compound & symmetry & system & functional & remark & surface energy [J/m²] \\
\hline
Cu$_{3}$Sn (0001) & P6$_{3}$/mmc, hexagonal & 10.8-Å-thick slab & WC & doubtful: it includes the strain energy of another functional's geometry & 1.41 \\
In$_{3}$NPAs (11$\bar{2}$0) & P3m1, trigonal & 8.0-Å-thick slab & PBE & doubtful: it includes the strain energy of another functional's geometry & 0.32 \\